PBEsol+DMFT predicts that Zn substituting for Ni in BaVNiAs2 (I-4m2) (1 in 5) has a maximum PM-phase persistent d-shell moment of 1.299 μ_B and a largest unscreened (instantaneous) d-shell local moment of 2.267 μ_B.
PBEsol+DMFT gives the (11-20) FeIr2Pd surface (R3m, #160) (5.4 Å slab) a maximum PM-phase persistent d-shell moment of 2.547 μ_B and a largest unscreened (instantaneous) d-shell local moment of 2.793 μ_B.
PBEsol+DMFT predicts that NiPt7Sn8 (P-3m1, #164) has a maximum PM-phase persistent d-shell moment of 0.058 μ_B, a largest unscreened (instantaneous) d-shell local moment of 0.971 μ_B and a quasiparticle mass enhancement factor m*/mb of 1.044.
PBEsol+DMFT gives substitutional Pd on the Ti site in HfTiO4 (Pnc2, #30) (1 of 4 replaced) a maximum PM-phase persistent d-shell moment of 0.040 μ_B and a largest unscreened (instantaneous) d-shell local moment of 1.102 μ_B.
PBEsol+DMFT predicts that MoFe2Co2 (P-1, #2) has a maximum PM-phase persistent d-shell moment of 1.922 μ_B and a largest unscreened (instantaneous) d-shell local moment of 2.410 μ_B.
PBEsol+DMFT gives CdCl2-type CoCl2 a maximum PM-phase persistent d-shell moment of 2.875 μ_B and a largest unscreened (instantaneous) d-shell local moment of 2.897 μ_B.
PBEsol+DMFT predicts that Fe (P6/mmm, #191) has a maximum PM-phase persistent d-shell moment of 0.592 μ_B, a largest unscreened (instantaneous) d-shell local moment of 1.909 μ_B and a quasiparticle mass enhancement factor m*/mb of 1.820.
PBEsol+DMFT gives Cu2NiSnO4 (P2/m, #10) a maximum PM-phase persistent d-shell moment of 1.885 μ_B and a largest unscreened (instantaneous) d-shell local moment of 1.918 μ_B.
PBEsol+DMFT gives the (101) Co4Pt3 surface (I4/mmm, #139) (7.9 Å slab) a maximum PM-phase persistent d-shell moment of 1.682 μ_B, a largest unscreened (instantaneous) d-shell local moment of 1.929 μ_B and a quasiparticle mass enhancement factor m*/mb of 3.413.
PBEsol+DMFT predicts that L12 Fe3Ga (Pm-3m, #221) has a maximum PM-phase persistent d-shell moment of 1.777 μ_B and a largest unscreened (instantaneous) d-shell local moment of 2.323 μ_B.
PBEsol+DMFT predicts that Ni3InN (Pm-3m, #221) has a maximum PM-phase persistent d-shell moment of 0.026 μ_B and a largest unscreened (instantaneous) d-shell local moment of 1.016 μ_B.
PBEsol+DMFT gives a neutral Rh interstitial in HgRhF6 (R-3) (32-atom cell) (remark: doubtful: the result may have an error that comes from the set-up or the analysis) a maximum PM-phase persistent d-shell moment of 0.027 μ_B and a largest unscreened (instantaneous) d-shell local moment of 0.859 μ_B.
PBEsol+DMFT gives substitutional Fe on the Ti site in half-Heusler TiPtGe (1 of 8 replaced) a maximum PM-phase persistent d-shell moment of 2.892 μ_B and a largest unscreened (instantaneous) d-shell local moment of 3.031 μ_B.
PBEsol+DMFT gives the (11-20) PdAu2 surface (R-3m, #166) (8.5 Å slab) a maximum PM-phase persistent d-shell moment of 0.037 μ_B, a largest unscreened (instantaneous) d-shell local moment of 0.618 μ_B and a quasiparticle mass enhancement factor m*/mb of 1.036.
PBEsol+DMFT predicts that substitutional Sc on the Ti site (next to 4 Pd and 4 Ti) in Ti2PdZn (F-43m, #216) (1 of 16 replaced) has a maximum PM-phase persistent d-shell moment of 1.198 μ_B and a largest unscreened (instantaneous) d-shell local moment of 1.997 μ_B.
PBEsol+DMFT predicts that substitutional Nb on the Co site in B2 CoSi (1 of 16 replaced) has a maximum PM-phase persistent d-shell moment of 0.368 μ_B and a largest unscreened (instantaneous) d-shell local moment of 1.663 μ_B.